Calculated properties

With PBE+D3(BJ), we obtain for NbSe<sub>2</sub>TaTe<sub>2</sub> (Cm) a lattice parameter a of 13.19 Å, a lattice parameter b of 3.491 Å, a unit-cell parameter c of 6.098 Å, a theoretical density of 8.153 g cm⁻³, an average distance from each atom to its closest neighbor of 2.646 Å and a conventional-cell β of 95.05 °.
Calculations on HfNi<sub>2</sub>Si<sub>2</sub> (I4/mmm) with DFT-PBEsol yield a lattice parameter a of 3.719 Å, a unit-cell parameter c of 9.619 Å, a theoretical density of 8.790 g cm⁻³, an average distance from each atom to its closest neighbor of 2.369 Å and a minimum interatomic distance of 2.245 Å.